Task: estimate the PBE result for ordered In0.25Ga0.25Al0.5Sb (space group P-4m2).
Answer: mass density 4.770 g/cm^3, ⟨d_NN⟩ 2.720 Å, a 4.471 Å, lattice parameter c 12.63 Å and average of the 4 shortest interatomic distances from the Sb site 2.738 Å

Measurements on Fe3Si (Fm-3m) find a density of 7.24 g/cm³ (X-ray).
Task: estimate the PBE result for Fe3Si (space group Pm-3n) (remark: doubtful).
Answer: mass density 7.094 g/cm^3

Q: What does LDA give for ordered Sn0.25Si0.75O2 (space group R3m)?
A: The mass density is 2.380 g/cm^3, the ⟨d_NN⟩ is 1.626 Å, the a is 5.410 Å, the lattice parameter c is 27.32 Å and the average of the 4 shortest interatomic distances from the Sn site is 1.871 Å.

Experimentally, unstrained Nb3Ir (Pm-3n) has a density of 11.52 g/cm³.
Task: estimate the r2SCAN result for Nb3Ir (space group Pm-3n) (biaxially strained by -2.4% in the (001) plane).
Answer: mass density 11.87 g/cm^3, ⟨d_NN⟩ 2.609 Å, minimum first-shell distance around Ir 2.809 Å, maximum first-shell bond length around iridium 2.896 Å and ε_zz (z normal to the (001) plane) 1.458 %

Q: What does PBEsol give for Ga2InN2As (space group P3m1) (under 6 GPa pressure)?
A: The mass density is 6.714 g/cm^3, the ⟨d_NN⟩ is 2.041 Å and the average of the 4 shortest interatomic distances from the N site is 1.939 Å.

Task: estimate the PBEsol result for BaPd2Bi2 (space group P4/mmm).
Answer: mass density 9.575 g/cm^3, ⟨d_NN⟩ 2.942 Å, a 4.575 Å, lattice parameter c 6.364 Å and average of the 6 shortest interatomic distances from the Bi site 2.910 Å

Task: estimate the PBEsol result for ordered Mn2Ga0.5Al0.5C (space group P-6m2).
Answer: mass density 6.650 g/cm^3, ⟨d_NN⟩ 2.103 Å, a 2.839 Å, lattice parameter c 12.18 Å and average of the 3 shortest interatomic distances from the Mn site 1.939 Å

Task: estimate the r2SCAN result for HfTaSiO6 (space group Imm2).
Answer: mass density 9.232 g/cm^3, ⟨d_NN⟩ 1.991 Å, a 3.583 Å, unit cell dimension b 4.881 Å, lattice parameter c 9.945 Å and average of the 8 shortest interatomic distances from the Si site 2.046 Å

When TiNbMoAl (bcc, Im-3m) is measured, the density is 6.5 g/cm³.
Task: estimate the PBE result for TiNbMoAl (space group F-43m).
Answer: mass density 6.647 g/cm^3, ⟨d_NN⟩ 2.776 Å, a 6.411 Å and average of the 8 shortest interatomic distances from the Nb site 2.776 Å

Task: estimate the PBE result for Ba2GaTaO6 (space group P4/mmm).
Answer: mass density 7.569 g/cm^3, ⟨d_NN⟩ 2.157 Å, a 4.051 Å, lattice parameter c 8.306 Å and average of the 5 shortest interatomic distances from the Ta site 2.005 Å

Q: What does r2SCAN give for TiHf2NbSe8 (space group Cmm2)?
A: The mass density is 6.363 g/cm^3, the ⟨d_NN⟩ is 2.538 Å, the a is 8.911 Å, the unit cell dimension b is 8.983 Å, the lattice parameter c is 7.365 Å and the average of the 3 shortest interatomic distances from the Se site is 2.607 Å.

Q: What does PBE give for In2GaP3 (space group P3m1)?
A: The mass density is 4.418 g/cm^3, the ⟨d_NN⟩ is 2.479 Å, the a is 4.108 Å, the lattice parameter c is 10.09 Å and the average of the 4 shortest interatomic distances from the P site is 2.519 Å.